DFT results

Cs2Li3GaSe4 in Ibam by r²SCAN+rVV10 => electron mass (along c) 0.41 m_e, electron mass (along b) 0.47 m_e, electron mass (along a) 0.60 m_e
C6H6S5 in P21/c, #14 by r²SCAN+rVV10 => electron mass (along b) 1.5 m_e, electron mass (at 15° from [101]) 3.2 m_e, electron mass (at 28° from a) 21 m_e
lithium yttrium iridium oxide (LiY2IrO6) in P21/c, #14 by DFT-r2SCAN => electron mass (at 7° from the normal to the ab plane) 3.1 m_e, electron mass (at 7° from a) 12 m_e, electron mass (along b) 23 m_e
cesium samarium sulfide (CsSmS2) in R-3m, #166 by r²SCAN+rVV10 => electron mass (in the ab plane) 0.45 m_e, electron mass (along c) 0.59 m_e
rubidium tin vanadium bromide (RbSn2VBr8) in P-1, #2 by r²SCAN+U+rVV10 => electron mass (at 14° from [1−1−1]) 6.8 m_e, electron mass (at 25° from the normal to the bc plane) 7.9 m_e, electron mass (at 20° from [01−1]) 18 m_e
Ca7SiN6 in Pbcn, #60 by DFT-r2SCAN => electron mass (along c) 0.45 m_e, electron mass (along b) 0.45 m_e, electron mass (along a) 0.54 m_e
potassium magnesium zinc chloride (KMgZnCl5) in C2/c, #15 by r²SCAN+rVV10 => electron mass (along b) 0.41 m_e, electron mass (at 8° from the normal to the ab plane) 0.42 m_e, electron mass (at 8° from a) 0.48 m_e
ordered InTe0.5Se0.5 in P-6m2, #187 by r²SCAN+rVV10 => electron mass (in the ab plane) 0.15 m_e, electron mass (along c) 0.075 m_e